C₄H₃F₂N in Pbca, No. 61 was studied in DFT-LDA, where its calculated bandgap energy equals 3.15 eV. Pd3TaTeSe7 in Pm (-2.4% uniaxial strain along [001]) was studied in mBEEF, where its calculated bandgap energy equals 0.00 eV. ordered Sn₀.₅Ge₀.₅S₀.₅Te₀.₅ in Pm, No. 6 (+3% uniaxial strain along [010]) was studied in rev-vdW-DF2, where its calculated bandgap energy equals 0.41 eV. PrSeCl in P4/nmm, No. 129 was studied in GGA-PBEsol, where its calculated bandgap energy equals 0.00 eV. SiN₂ in Pa3̄, No. 205 (-1.2% uniaxial strain along [001]) was studied in r2SCAN+rVV10, where its calculated bandgap energy equals 5.93 eV. Ti3PtS8 in R-3m was studied in HSE06+D3, where its calculated bandgap energy equals 0.80 eV. Within DFT-LDA, MoHfSeTe₃ in P6̄m2, No. 187 is found to have a calculated bandgap energy of 0.00 eV. strontium ruthenium iron oxide (Sr₃RuFe₂O₉) in P3̄m1, No. 164 was studied in HSE06 hybrid DFT, where its calculated bandgap energy equals 0.00 eV.